First-principles data

We ran DFT-PBEsol on indium-site sodium in bixbyite In2O3 (C2-symmetric In site, neutral) and found that its d_Na–O (2 nearest O) is 2.23 Å, its radial force constant kr between Na and each of its 2 nearest O neighbours is 2.6 eV/Å², its interatomic distance r(Na–O) to the 3rd through 4th closest O atoms is 2.25 Å, its Na–O stretching force constant for the 3rd to 4th nearest O atoms is 2.3 eV/Å², its sodium–oxygen separation for the 5th to 6th closest neighbouring oxygen atoms is 2.30 Å and its k_stretch(Na–O) for the 5th–6th nearest O is 1.5 eV/Å².
We ran DFT-r2SCAN on gallium-site sodium in ZnInGaO4 (space group R3m, no. 160) (ordered model, charge -2) and found that its d_Na–O (3 nearest O) is 2.15 Å, its radial force constant kr between Na and each of its 3 nearest O neighbours is 4.0 eV/Å², its Na–O distance (4th nearest O atom) is 2.17 Å, its Na–O stretching force constant for the 4th nearest O atom is 3.5 eV/Å², its Na–O distance (5th nearest O atom) is 2.29 Å and its Na–O stretching force constant for the 5th nearest O atom is 1.7 eV/Å².